Computed values

tetragonal LaBiOS2; vdW-DF3-opt2; E_form: -1.88 eV atom⁻¹
O2 Zr3 (P3121); DFT (r2SCAN); E_form: -2.33 eV atom⁻¹
Al1 O4 P1 (I-4); r2SCAN+rVV10; E_form: -2.87 eV atom⁻¹ [experimental value: Al1 O4 P1 (phase not stated): formation enthalpy -1733.8 kJ/mol, or -2.9949 eV/atom (single crystal, 298 K)]
MnFe2B2 (P4/mbm); DFT (r2SCAN); E_form: -0.26 eV atom⁻¹